Simulation summary

We ran HSE06+D3(BJ) on triclinic C6H4ClN3 in #2 and found that its theoretical band gap is 3.72 eV.